optB86b-vdW on r2SCAN geometries gives Mn on C's site in WC (P-6m2) (rich limits set by the pure elements or spontaneous vacancies, ignoring other compounds) (remark: not checked against measurements) a solution energy (W-rich, Mn from bulk Mn) of 4.71 eV and a solution energy (C-rich, Mn from bulk Mn) of 5.20 eV. DD-r2SCAN predicts that a Rh-for-Si substitution (Rh$_{Si}$) in beta-silicon nitride (P6$_3$/m, no. 176) (total magnetization (μB): 1 for q = 0, 2 for q = -1) (remark: such values missed their lab check) has a relaxation energy (charge 0, from the geometry of charge -1) of 0.73 eV, a Huang Rhys factor (charge 0, from the geometry of charge -1) of 13, an effective phonon energy (charge 0, along the 0/-1 configuration coordinate) of 45 meV, a relaxation energy (charge -1, from the geometry of charge 0) of 0.77 eV, a Huang Rhys factor (charge -1, from the geometry of charge 0) of 14 and an effective phonon energy (charge -1, along the 0/-1 configuration coordinate) of 45 meV. PBE0-D3(BJ)/SMD//B3LYP-D4 predicts that oxidation by aqueous peracetic acid (PAA) of the Ge–Ge bond in germanium modeled as a Ge(GeH$_3$)(OH)$_2$–GeH$_3$ cluster (1 M etchant, +3 explicit H2O, multi-step oxidation) (remark: this method missed its lab check) has a Gibbs energy of the reactant complex relative to the separated reactants (25 °C) of 11.5 kJ/mol, a Gibbs energy of the first transition state relative to the separated reactants (Ge-O forms and 2 H transfers, 25 °C) of 68.8 kJ/mol, a Gibbs energy of the intermediate relative to the separated reactants (adduct, 25 °C) of 63.7 kJ/mol, a Gibbs energy of the second transition state relative to the separated reactants (Ge-O forms, Ge-Ge breaks and O-O breaks, 25 °C) of 96.0 kJ/mol and a Gibbs energy of the product complex relative to the separated reactants (25 °C) of -356.1 kJ/mol. r2SCAN+rVV10 gives Lu-doped polar orthorhombic Hf$_{0.5}$Zr$_{0.5}$O$_2$ (Pca2₁) with Lu on 6.25% of cation sites and charge-compensating vacancies on 1.56% of O sites (unstressed, one Hf$_{15}$Zr$_{15}$Lu$_2$O$_{63}$ SQS, +P to −P along the lowest unconstrained path located, 32 f.u. switched) a volume per cation site (at the transition state) of 33.67 Å³ and a calculated band gap (at the transition state) of 4.25 eV.